Simulation summary

[DFT-PBE] CrSi2 (I4/mmm, #139), (110)-oriented surface, film thickness 10.9 Å (remark: doubtful): ⟨dNN⟩ = 2.441 Å, extent of the slab's atomic coordinates along the surface normal = 8.781 Å, minimum atomic pair distance r_min = 2.402 Å
[DFT-PBEsol] GaPO4 (I-4, #82), (100)-oriented surface, film thickness 7.4 Å: ⟨dNN⟩ = 1.590 Å, extent of the slab's atomic coordinates along the surface normal = 6.735 Å, minimum atomic pair distance r_min = 1.461 Å
[DFT-PBEsol] HfCoIrSi2 (Cmme, #67), (110)-oriented surface, film thickness 7.1 Å: ⟨dNN⟩ = 2.331 Å, extent of the slab's atomic coordinates along the surface normal = 5.966 Å, minimum atomic pair distance r_min = 2.147 Å
[DFT-PBE] orthorhombic CaZrO3 (Pnma), (100) surface, 5.8 Å film: ⟨dNN⟩ = 2.051 Å, extent of the slab's atomic coordinates along the surface normal = 4.755 Å, minimum atomic pair distance r_min = 1.953 Å
[DFT-PBE] TiVC2 (R-3m), (10-10) surface, 5.2 Å film: ⟨dNN⟩ = 1.935 Å, extent of the slab's atomic coordinates along the surface normal = 4.185 Å, minimum atomic pair distance r_min = 1.844 Å
[DFT (LDA)] low cristobalite (SiO2), (100)-oriented surface, film thickness 7.4 Å: ⟨dNN⟩ = 1.617 Å, extent of the slab's atomic coordinates along the surface normal = 4.542 Å, minimum atomic pair distance r_min = 1.611 Å
[PBE+D3(BJ)] Cr2MoS6 (C2/m), sheet, 1 layer: ⟨dNN⟩ = 2.280 Å, thickness t measured between outermost atomic centres = 3.256 Å, a-axis lattice constant = 3.080 Å, b = 16.28 Å
[DFT-PBEsol] TiNbSi4 (P21/m, #11), (010)-oriented surface, film thickness 3.6 Å: ⟨dNN⟩ = 2.442 Å, extent of the slab's atomic coordinates along the surface normal = 2.152 Å, minimum atomic pair distance r_min = 2.356 Å
[r2SCAN+D3(BJ)] Mg2CaCl6 (C2/m, #12), free-standing 2D crystal, 2L: ⟨dNN⟩ = 2.517 Å, thickness t measured between outermost atomic centres = 8.710 Å, average interlayer distance d = 5.854 Å
[rev-vdW-DF2] WSeTe (Imm2, #44), free-standing 2D crystal, 2L: ⟨dNN⟩ = 2.608 Å, thickness t measured between outermost atomic centres = 10.72 Å, average interlayer distance d = 6.969 Å
[DFT-PBE] Tl4V2O7 (P-3m1), (10-10) surface, 10.5 Å film: ⟨dNN⟩ = 1.986 Å, extent of the slab's atomic coordinates along the surface normal = 8.530 Å, minimum atomic pair distance r_min = 1.638 Å
[PBE+D3(BJ)] W2S3Te (Pmn21, #31), free-standing 2D crystal, 3L: ⟨dNN⟩ = 2.458 Å, thickness t measured between outermost atomic centres = 16.36 Å, average interlayer distance d = 6.416 Å
[DFT-PBEsol] Fe, thin (0001)-oriented layer, thickness ~10 Å, Co replacing the outermost Fe atoms (remark: doubtful): ⟨dNN⟩ = 2.381 Å, thickness t measured between outermost atomic centres = 7.712 Å, shortest interatomic distance between a substituted site and the remainder of the film = 2.379 Å
[rev-vdW-DF2] Ge2SSe (P21/m), sheet, 4 layers: ⟨dNN⟩ = 2.487 Å, thickness t measured between outermost atomic centres = 18.55 Å, average interlayer distance d = 5.333 Å
[DFT-PBE] AgBiS2 (R-3m, #166), (11-20)-oriented surface, film thickness 6.1 Å: ⟨dNN⟩ = 2.687 Å, extent of the slab's atomic coordinates along the surface normal = 4.025 Å, minimum atomic pair distance r_min = 2.642 Å
[DFT-PBEsol] BaFe2P2 (I4/mmm, #139), (101)-oriented surface, film thickness 3.6 Å (remark: doubtful): ⟨dNN⟩ = 2.367 Å, extent of the slab's atomic coordinates along the surface normal = 2.463 Å, minimum atomic pair distance r_min = 2.136 Å